{"compound": "Ca₂N₃Nb", "space_group": "Cmc2₁, No. 36", "method": "r2SCAN", "electron effective mass mn* (density of states) [m0]": 2.1, "effective DOS Nc (T = 300 K) [cm⁻³]": 7.6e+19, "splitting between the lowest and second-lowest conduction bands [eV]": 0.04, "effective mass of holes [m0]": 4.2, "valence-band density-of-states effective mass [m0]": 6.0, "valence-band effective DOS at 300 K [cm⁻³]": 3.7e+20}